DFT results

Q: What does LAK on r²SCAN geometries give for an O atom (bonded to 2 In and 1 Ga at 1.86 to 2.18 Å) in amorphous In-Ga oxide (In:Ga = 1:1) (defect-free, quenched sample 6) (remark: such values missed their lab check; a learned potential made the glass)?
A: The C_Q(¹⁷O) is 5.23 MHz.

Q: What does DFT (LDA) give for w-ZnO:Cd with Cd at 25% of cation sites ((0001)-oriented film at +2% biaxial strain, single Zn₃₆Cd₁₂O₄₈ special quasirandom structure, lowest unconstrained polarization-switching path found for 48 formula units) (remark: not checked against measurements)?
A: The barrier height for polarization switching is 50.5 meV per formula unit.

Q: What does PBE0-D3(BJ) on r²SCAN+rVV10 geometries give for the reaction Al-N + H2S → Al-SH + H-N of one molecule with one Al-N bond in a-AlN (at one 1.81 Å bond picked for a low transition state and for a low product, with the attacked Al bonded to 4 N, and the leaving N to 4 Al at angles of 86°, 109° and 126° to the bond) (remark: a learned potential made the glass)?
A: The calculated Γ-point band gap of the cell before the molecule is introduced is 4.21 eV and the calculated zone-center band gap of the supercell with the intact molecule next to the reaction site is 4.33 eV.

Task: estimate the PW6B95-D3(BJ)//ωB97X-D3(BJ) result for the gas-phase oxidative addition Rh(Me-amd)(CO) + SiH2Cl2 → Rh(Me-amd)(SiH2Cl)Cl(CO) (Me-amd: N,N'-dimethylacetamidinate) (remark: the same calculation in ωB97M-V missed its lab check on transition metals' reaction enthalpies).
Answer: enthalpy change of the reaction at 298 K -135.9 kJ mol⁻¹

Task: estimate the HSE06 on r²SCAN geometries result for an O atom (bonded to 1 In and 2 Ga; 3.92 Å from the defect) at an O vacancy (charge +2; the missing O was bonded to 2 In and 1 Ga; nearest metals Ga at 2.1 Å, In at 2.2 Å, In at 2.3 Å, In at 3.2 Å and Zn at 3.3 Å) in amorphous In-Ga-Zn oxide (In:Ga:Zn = 3:1:1) (remark: such values missed their lab check; a learned potential made the glass; includes a lasting rearrangement of the glass).
Answer: C_Q(¹⁷O) 4.85 MHz

Q: What does rev-vdW-DF2 give for the reaction Zr(cyclo[CCHCHCHCH])CpCl2* → ZrCpCl2* + cyclo[CCHCHCHCH]* on Si-terminated ZrSi2(021) (axes c < a < b) (remark: this method missed its lab check; the saddle has no imaginary mode on a rigid slab; the barrier may be too low, as DFT didn't follow the whole path; DFT didn't follow the whole path)?
A: The activation barrier relative to the adsorbed reactant is 1.37 eV.

Task: estimate the rev-vdW-DF2 result for Ni(CH₂CHCH₂)₂ adsorbate on NiAl(100), Al-terminated.
Answer: closest Ni(ads)–Al(surf) contact 2.35 angstrom, shortest nickel-nickel bond from adsorbate to surface 2.71 angstrom, closest C(ads)–Al(surf) contact 2.03 angstrom, maximum Ni-C bond length within the adsorbate 2.20 angstrom and length of the longest C-C bond within the adsorbed species 1.55 angstrom

Q: What does optB88-vdW//rev-vdW-DF2 give for the reaction MoHCp2* → MoH(Cp)* + (Cp)* on Mo/Si-terminated tetragonal MoSi2(110) (remark: this method puts whole depositions too far uphill)?
A: The reaction energy at infinite separation of the adsorbed species is -0.63 eV.

Task: estimate the rev-vdW-DF2 result for the dissociation of adsorbed AlH(CH₃)₂ into adsorbed Al(CH₃)₂ and H on the Al/Ru-terminated RuAl(110) surface (remark: this method missed its lab check; it probably has a faster way to split).
Answer: activation barrier relative to the adsorbed reactant 0.30 eV and apparent activation barrier, referenced to the gas-phase reactant -2.51 eV

Q: What does r²SCAN ΔSCF on r²SCAN+rVV10 geometries give for a surface Ga atom (bonded to H and 3 N; 0.1 Å above the adsorbate-free surface's top heavy atom; one of 2 alike) beside reacted trisilylamine (split into H7NSi3 (on N) and 2 × H (on Ga)) on clean GaN(10-10) (adsorbate coverage of 1.01 per nm²) (remark: its lab check passed, but had no case like this; other products may be lower)?
A: The ΔBE(Ga 2p3/2) vs. the substrate peak is 0.37 eV, the Ga 2p3/2 BE shift from the substrate line (initial-state part only) is 0.23 eV and the final-state term of ΔE_B(Ga 2p3/2) relative to the substrate peak is 0.14 eV.

Q: What does r²SCAN ΔSCF on r²SCAN+rVV10 geometries give for a C atom (in a molecule with no bond to the surface; bonded to 2 H, O and C) of intact adsorbed BuOH on α-cristobalite SiO₂ (101) with a trimethylsiloxy grafting density of 2.4 nm⁻² and a surface OH density of 2.4 nm⁻² (adsorbate coverage of 0.61 per nm²) (remark: its lab check passed, but had no case like this; one of several forms of this termination)?
A: The C 1s core-level binding energy (CLBE, from the surface's pre-adsorption vacuum level, aligned to one measured peak) is 291.01 eV.

Task: estimate the r²SCAN+rVV10//rev-vdW-DF2 result for SiH₃CH₃(a) → SiH₂CH₃(a) + H(a) on Si-terminated Mo₃Si(110) predosed to a coverage of 17.7 F atoms/nm² (1.35 nm² of surface per periodic cell) (remark: the same calculation in rev-vdW-DF2 missed its lab check on clean surfaces' barriers; the surface itself rearranges; the layer rearranges into a higher form than its reference, and a lower one may exist).
Answer: activation barrier relative to the adsorbed reactant 2.98 eV and apparent activation barrier, referenced to the gas-phase reactant 2.73 eV

Task: estimate the DFT-r2SCAN result for scandium diffusion in the Ru lattice (remark: this method missed its lab check).
Answer: diffusion activation energy Q, including any defect formation 4.81 eV

Task: estimate the DFT-r2SCAN result for a hafnium dopant on a silicon site paired with a phosphorus dopant on a silicon site (Hf_Si–P_Si) in β-Si₃N₄ (charge -1, atom: P with 3 N at 1.62 to 1.71 Å and 2 Si at 2.47 Å, part of the defect).
Answer: net Bader charge on P in the ground state 2.11 e

Q: What does r²SCAN with semicore states give for a Ga atom (bonded to 4 O at 1.82 to 1.87 Å) in amorphous gallium zinc oxide with an atomic Ga:Zn ratio of 1:1 (non-defective cell, melt-quench realization 8) (remark: such values missed their lab check; a learned potential made the glass)?
A: The quadrupole interaction constant C_Q of the ⁷¹Ga nucleus is 11.2 MHz.

Task: estimate the r²SCAN on r²SCAN+rVV10 geometries result for a surface N atom (bonded to H and 3 Ti, and to Hf of the adsorbate; donating an H bond to F; level with the adsorbate-free surface's top heavy atom; one of 3 alike) beside intact adsorbed HfF4 on NH-terminated TiN(111) (1 ML of NH on the sites of the next N layer) (adsorbate coverage of 1.08 per nm²) (remark: an idealized termination).
Answer: N Bader charge (ground state) -1.60 e, net Bader charge of the core-ionized nitrogen atom, core-hole charge included -1.41 e and initial-state N 1s CLS range over like atoms (max − min) 0.11 eV